Simulation summary

* NaCuZrSe2S in C2/m, No. 12: r2SCAN formation energy relative to the convex hull 7 meV per atom, crystal binding energy relative to isolated atoms 4.41 eV/atom, ρ 4.78 g/cm3
* BaMg6Au3 in P2_1/m, No. 11: r2SCAN average volume per atom 23.5 Å3/atom
* BiCu2Se3 in C2/m, No. 12: r2SCAN+rVV10 hyperbolic bandwidth 0.00 eV, ⟨ε2^inter⟩ (800–2500 nm) 6.5
* La2ZrTiIr2 in Ibam, No. 72: r2SCAN magnitude of CQ(Zr) 28.3 MHz, Zr NQR frequency ν_NQR (highest line) 8.00 MHz, main component Vzz of the EFG tensor at Ti 2.59 ×10²¹ V/m², (Vxx − Vyy)/Vzz at the Ti site 0.56, magnitude of CQ(Ti) 15.5 MHz, Ti NQR frequency ν_NQR (highest line) 3.21 MHz